Simulation summary

We ran PET-OMat-S (machine-learned potential) on Ta$_{5}$Mn$_{4}$Fe in P4/mmm, no. 123 and found that its shear modulus (Hill average) is 100.3 GPa, its Young's modulus (Hill average) is 261.8 GPa, its elastic constant C11 is 402.1 GPa, its elastic constant C12 is 137.4 GPa, its elastic constant C13 is 134.4 GPa and its elastic constant C33 is 399.2 GPa.

We ran MS-B86bl on a neutral zirconium vacancy ($\mathrm{V_{Zr}}$) in ZrTi$_{2}$O$_{6}$ in C2, no. 5 (36-atom cell) and found that its calculated widest gap near the Fermi level is 1.684 eV and its calculated gap between filled and empty levels is 0.044 eV.

We ran GGA-PBEsol on the (110) TaMo surface in P4mm, no. 99 (4.5 Å film) (remark: doubtful) and found that its density of states within about 0.2 eV of the Fermi level is 1.239 states/eV per atom.

When NbCrTe$_{5}$ in P2$_{1}$/m, no. 11 is calculated with DFT-LDA, the net moment is 0.40 μB per atom.

When a zinc-for-germanium substitution ($\mathrm{Zn_{Ge}}$) (6-fold site) in monoclinic CaGe$_{2}$O$_{5}$ (1 in 8) is calculated with r²SCAN, the net spin moment of the cell is 2 μB and the largest spin moment on one atom is 0.691 μB.

We ran TM on a neutral potassium vacancy ($\mathrm{V_{K}}$) in CsKNiC$_{4}$N$_{4}$ in C2/c, no. 15 (44-atom cell) and found that its net spin moment of the cell is 1 μB and its largest spin moment on one atom is 0.272 μB.

We ran r²SCAN+rVV10 on a tin-for-gallium substitution ($\mathrm{Sn_{Ga}}$) in Ba$_{3}$Ga$_{2}$Ge$_{2}$ in Immm, no. 71 (1 in 10) and found that its density of states within about 0.4 eV of the Fermi level is 0.376 states/eV per atom.

When Ge substituting for Ga in In3GaSb4 in P-4m2 (1 in 4) is calculated with HISS, the calculated gap between filled and empty levels is 0.000 eV.

We ran GGA-PBEsol on a neutral tellurium vacancy ($\mathrm{V_{Te}}$) in ordered Hg$_{0.25}$Zn$_{0.75}$Se$_{0.75}$Te$_{0.25}$ in P3m1, no. 156 (32-atom cell, from the pure elements) and found that its defect formation energy is 0.19 eV.

We ran r²SCAN on Sc2Sb in P4/nmm and found that its calculated band gap is 0.00 eV.

When the (11-20) surface of ZnAl4As4Se in R3m (8.0 Å film) is calculated with MACE-MPA-0+D3(BJ) (machine-learned potential), the surface energy is 0.82 J/m².

When the (11-20) surface of Sc2ZrO in P63/mmc (4.7 Å film) is calculated with r²SCAN, the density of states within about 0.2 eV of the Fermi level is 1.255 states/eV per atom.

When the (11$\bar{2}$0) Ti$_{4}$AlC$_{2}$S surface in P$\bar{6}$m2, no. 187 (6.2 Å film) is calculated with r²SCAN, the density of states within about 0.2 eV of the Fermi level is 0.514 states/eV per atom.

When the (110) ZrTi$_{2}$Mn surface in P4/mmm, no. 123 (8.5 Å film) is calculated with HSE, the work function is 4.01 eV.

We ran r²SCAN on the (11$\bar{2}$0) ordered Cd$_{0.8}$Hg$_{0.2}$S$_{0.8}$Se$_{0.2}$ surface in R3m, no. 160 (6.2 Å film) and found that its electron affinity is 4.14 eV.

When potassium iododichloride in P6$_{3}$/mmc, no. 194 is calculated with HSE, the calculated smallest direct gap is 3.197 eV.

We ran r²SCAN on ordered Mg$_{0.125}$Hg$_{0.125}$Cd$_{0.75}$S$_{0.5}$Se$_{0.5}$ in Pm, no. 6 and found that its hole mass (harmonic mean over directions) is 0.341 m_e and its energy of mixing from HgCd3S2Se2 and MgCd3S2Se2 in the R3m structure is 0.487 meV/atom.

We ran GGA-PBEsol on NiAlSn in F$\bar{4}$3m, no. 216 and found that its density of states within about 0.4 eV of the Fermi level is 0.327 states/eV per atom.

When the (110) ordered BeSe$_{0.5}$Te$_{0.5}$ surface in I$\bar{4}$2d, no. 122 (9.5 Å film) is calculated with GGA-PBEsol, the surface energy is 0.55 J/m².

When a tin-for-aluminum substitution ($\mathrm{Sn_{Al}}$) (14-fold site) in LuMn$_{4}$Al$_{8}$ in C2/m, no. 12 (1 in 16) is calculated with r²SCAN+rVV10, the density of states within about 0.4 eV of the Fermi level is 0.549 states/eV per atom.

When the (10$\bar{1}$0) Ba$_{3}$FeSb$_{2}$O$_{6}$ surface in P$\bar{3}$m1, no. 164 (10.0 Å film) is calculated with HSE (remark: not the ground state), the net moment is 0.33 μB per atom.

We ran rev-vdW-DF2 on an indium-for-iridium substitution ($\mathrm{In_{Ir}}$) in IrNi$_{7}$ in Fm$\bar{3}$m, no. 225 (1 in 4) (remark: doubtful: it includes the strain energy of another functional's geometry) and found that its substitution energy is -0.06 eV.

We ran SevenNet-0+D3(BJ) (machine-learned potential) on Bi$_{3}$InSb$_{2}$Te$_{9}$ in Cm, no. 8 and found that its shear modulus (Hill average) is 12.05 GPa, its Young's modulus (Hill average) is 32.93 GPa and its Poisson's ratio (Hill average) is 0.366.

We ran HSE on the (010) surface of TaW2Mo in Imm2 (6.7 Å film) (remark: doubtful) and found that its density of states within about 0.2 eV of the Fermi level is 0.673 states/eV per atom.

When V$_{3}$Se$_{4}$ in C2/m, no. 12 is calculated with SCAN, the density of states within about 0.4 eV of the Fermi level is 0.426 states/eV per atom, the spin polarisation near the Fermi level is 14.44 % and the largest spin moment on one atom is 2.248 μB.

When ordered Na$_{0.5}$Li$_{0.5}$BaNb$_{2}$O$_{6}$ in I4/mmm, no. 139 is calculated with GGA-PBEsol, the energy of formation is -2.75 eV per atom.

We ran PET-OMAD-S (machine-learned potential) on the (100) Pt$_{7}$Ag$_{5}$ surface in P2/m, no. 10 (17.8 Å film) and found that its surface energy is 1.78 J/m².

We ran GGA-PBEsol on a neutral arsenic vacancy ($\mathrm{V_{As}}$) in CaCu$_{6}$As$_{2}$ in P4/mmm, no. 123 (36-atom cell) and found that its density of states within about 0.4 eV of the Fermi level is 0.328 states/eV per atom.

When a neutral gallium vacancy ($\mathrm{V_{Ga}}$) (site 4 of 6) in Ga$_{3}$AlN$_{3}$P in P3m1, no. 156 (48-atom cell, from the pure elements) is calculated with r²SCAN+D4, the defect formation energy is 6.02 eV.

When a bismuth-for-germanium substitution ($\mathrm{Bi_{Ge}}$) (next to 1 Ge, 2 Ir and 1 Rh) in Ca$_{2}$IrRhGe$_{4}$ in Amm2, no. 38 (1 in 16) is calculated with r²SCAN, the lattice constant a is 6.983 Å, the lattice constant b is 4.112 Å, the lattice constant c is 10.82 Å, the mean distance from the doped site to its 4 nearest neighbours is 2.843 Å and the change in volume per atom is 2.260 %.

When the (010) RuSb surface in Pnma, no. 62 (5.7 Å film) is calculated with r²SCAN, the surface energy is 1.65 J/m².

We ran r²SCAN on the (11$\bar{2}$0) Nb$_{3}$V$_{4}$Sn$_{2}$ surface in P$\bar{3}$m1, no. 164 (6.7 Å film) and found that its density of states within about 0.2 eV of the Fermi level is 1.035 states/eV per atom.